Simulation summary

Within vdW-DF3-opt1, TaW2Mo in Immm (remark: doubtful: it includes the strain energy of another functional's geometry) is found to have a formation energy per atom of -0.12 eV per atom.

Within PBEsol, tetragonal Ta2Pt in I4/mcm, tetragonal is found to have a formation energy per atom of -0.43 eV per atom.

Within MS-PBEl, tetragonal Ti4Fe in I4/m, tetragonal (remark: doubtful: it includes the strain energy of another functional's geometry) is found to have a formation energy per atom of -0.14 eV per atom.

orthorhombic Ag2CdGeS4 in Pna21, orthorhombic was studied in r2SCAN+SOC, where its formation energy per atom equals -0.47 eV per atom.

Ag4CuIn in Amm2 was studied in HSE06 (remark: doubtful: it includes the strain energy of another functional's geometry), where its formation energy per atom equals 0.02 eV per atom.

Within r2SCAN, tetragonal BaCaGa in P4/nmm, tetragonal is found to have a formation energy per atom of -0.33 eV per atom.

monoclinic CsRbBi2S4 in C2, monoclinic was studied in r2SCAN, where its formation energy per atom equals -0.87 eV per atom.

Within LDA, monoclinic Y2Ag2Mg3 in C2/m, monoclinic (remark: doubtful: it includes the strain energy of another functional's geometry) is found to have a formation energy per atom of -0.25 eV per atom.

Within AM05, monoclinic KAuS3 in C2/c, monoclinic (remark: doubtful: it includes the strain energy of another functional's geometry) is found to have a formation energy per atom of -0.40 eV per atom.

Within PET-OMat-S (machine-learned potential), tetragonal Ag2ZnCl4 in I-4, tetragonal is found to have a formation energy per atom of -0.92 eV per atom.

monoclinic Ir7NiSn2Ge2 in Cm, monoclinic was studied in r2SCAN, where its formation energy per atom equals -0.04 eV per atom.

orthorhombic Y6Rh5Pd in Cmmm, orthorhombic was studied in PET-OMat-S (machine-learned potential), where its formation energy per atom equals -0.85 eV per atom.

Within HSE06, monoclinic Ag2GeTe3 in Cc, monoclinic is found to have a formation energy per atom of -0.15 eV per atom.

orthorhombic Zr3B4 in Immm, orthorhombic was studied in r2SCAN, where its formation energy per atom equals -0.88 eV per atom.

Within optPBE-vdW, trigonal YPd2ZnGa2 in P-3m1, trigonal (remark: doubtful: it includes the strain energy of another functional's geometry) is found to have a formation energy per atom of -0.65 eV per atom.

In experiments on In2Te5 (phase not stated), the formation enthalpy is -175.3 kJ/mol (298.15 K). Within LDA, monoclinic In2Te5 in C2/m, monoclinic (remark: doubtful: it includes the strain energy of another functional's geometry) is found to have a formation energy per atom of -0.16 eV per atom.